Simulation summary

## Cu5Te2F in P21/c
r2SCAN+rVV10 results
volume: 16.8 Å3/atom